| Formula | Space group | Case | Theory | Shortest P-Ni interatomic distance [Å] | Shortest P-Al interatomic distance [Å] | off-centre distance of phosphorus from the closest ideal aluminum site (vacated) [Å] |
|---|---|---|---|---|---|---|
| NiAl | Pm-3m | P trapped at a vacancy of Al, P next to 8 Ni and 6 Al | r2SCAN | 2.35 | 2.93 | 0.00 |